Simulation summary

alpha-As2Te3 in C2/m, Rh_As center, 4i Wyckoff site, 6 Te neighbours, mean distance 2.87 Å by HSE (remark: this charge state isn't settled) -> d_NN(Rh–Te) at q = 0 2.61 Å, off-centre displacement of the Rh atom at charge 0 0.15 Å